Simulation summary

compound  symmetry  case  method  calculated band gap [eV]
orthorhombic ordered SnS0.2Te0.8  Imm2  pressure: 6 GPa  DFT-PBEsol  0.00